Simulation summary

Within r2SCAN on r2SCAN+rVV10 geometries, a surface Ta atom (bonded to 10 Ta, and to Si of the adsorbate; level with the adsorbate-free surface's top heavy atom) beside the adsorbed product of the step SiHMe3 → SiMe3* + H* on uncovered (110) face of tantalum (adsorption density 0.81 nm⁻²) (remark: the product may have lower forms) is found to have a ground-state q_Bader(Ta) of 0.09 e and a net Bader charge of the core-ionized tantalum atom, core-hole charge included of -0.66 e.